DFT results

1. rhombohedral bismuth ferrite, Mn(Fe), 1 in 6: DFT (PBE) (remark: doubtful: it includes the strain energy of another functional's geometry) substitution energy -0.94 eV
2. Nb3S4 in P63/m, (0001) surface, 8.4 Å film: DFT (r2SCAN) electron work function 4.40 eV
3. BiTe in P-3m1, Sb substituting for Bi (site 1 of 3), 1 in 18: HSE06@PBE calculated energy gap between occupied and unoccupied states 0.092 eV
4. Fe-Pd-Co-Ni compound Fe2PdCo3Ni3 in P31m, No. 157: PET-OMat-S (machine-learned potential) heat of formation 0.02 eV per atom
5. SnGeBi4Te8 in C2/m: DFT (LDA) calculated band gap Eg 0.34 eV
6. ZnCdAl4Se8 in C2: DFT (PBEsol) E_mix (ref. CdAl2Se4 and ZnAl2Se4, both I-4) 3.987 meV atom⁻¹
7. Pt8GeSi3 in C2/m, No. 12: SevenNet-0 (machine-learned potential) (remark: doubtful) Voigt–Reuss–Hill shear modulus 24.61 GPa, Young's modulus E in the Hill approximation 70.73 GPa, νH 0.437
8. 3C-silicon carbide in F-43m, No. 216, neutral Va(C), 54-atom cell, Si-rich: PET-OMAD-S (machine-learned potential) defect formation energy 2.81 eV
9. Ca2VN3 (calcium vanadium nitride) in C2/c, No. 15, (001) face, 17.2 Å film: CHGNet 0.3.0 (machine-learned potential) specific surface energy 0.56 J m-2
10. argutite (germanium dioxide), (110) face, 9.4 Å film: HSE06@PBE CBM depth below vacuum 6.11 eV
11. Na2TaNbO6 in P4/m: DFT (PBEsol) heat of formation -2.62 eV per atom
12. Hf3TiMo2N6 (hafnium titanium molybdenum nitride) in P-62m, No. 189: DFT (LDA) crystallographic density Dx 11.70 g/cm^3, average nearest-neighbor distance ⟨dNN⟩ 2.152 Å, lattice parameter a 5.100 Å, lattice constant c 5.413 Å, mean nearest-neighbour (NN) distance of titanium for a coordination number of 6 2.132 Å, mean nearest-neighbour (NN) distance of molybdenum for a coordination number of 6 2.134 Å
13. Ta3NbS8 (tantalum niobium sulfide) in P-3m1, No. 164: r2SCAN+D3(BJ) crystallographic density Dx 6.362 g/cm^3, average nearest-neighbor distance ⟨dNN⟩ 2.464 Å, lattice parameter a 6.733 Å, lattice constant c 5.932 Å, mean nearest-neighbour (NN) distance of tantalum for a coordination number of 6 2.463 Å, mean nearest-neighbour (NN) distance of niobium for a coordination number of 6 2.478 Å
14. Hf-Re compound HfRe2 in P63/mmc, No. 194: optB88-vdW (remark: doubtful: it includes the strain energy of another functional's geometry) heat of formation -0.40 eV per atom
15. PbGeS2, sheet: DFT (r2SCAN) maximum phonon frequency at Γ (simulation cell) 363.5 cm⁻¹
16. LaNi4Al in P-6m2: DFT (PBEsol) calculated band gap Eg 0.00 eV